Simulation summary

- monoclinic IGZO (space group #10), Ag_Ga, ordered cation arrangement, net magnetization 1 μB (q = -1), 0 μB (q = -2): r2SCAN + one-dimensional multiphonon theory with HSE06 coupling (remark: one charge would lose its carrier to a band; from an extrapolated curve; other routes probably dominate; depends on where the coupling is taken; such values missed their lab check badly, and real capture can be far faster) direct nonradiative multiphonon hole capture cross section at room temperature, initial charge state -2 9.3e-16 cm²
- monoclinic hafnium dioxide (space group #14), V_O-Sn_Hf associate, O site with Hf coordination number 3 and average bond distance 2.08 Å, supercell moment 1 μB for charge -1, 0 μB for charge -2: HISS + one-dimensional multiphonon theory with HSE06 coupling (remark: such values missed their lab check badly, and real capture can be far faster) direct NMP electron capture cross section, 300 K, charge state -1 1.4e-16 cm²
- α-quartz SiO2 (space group P3221), N on O's site, net spin 2 μB at charge +1 and 1 μB at charge 0: r2SCAN + one-dimensional multiphonon theory with HSE06 coupling (remark: from an extrapolated curve; such values missed their lab check badly, and real capture can be far faster) direct nonradiative multiphonon hole capture cross section at room temperature, initial charge state 0 3.9e-16 cm²
- diamond cubic silicon, Rh_Si, M_tot = 0 μ_B at q = +1, M_tot = 1 μ_B at q = 0: r2SCAN + one-dimensional multiphonon theory with HSE06 coupling (remark: the carrier changes its orbital on the way; from an extrapolated curve; other routes probably dominate; such values missed their lab check badly, and real capture can be far faster) direct nonradiative multiphonon hole capture cross section at room temperature, initial charge state 0 1.5e-16 cm²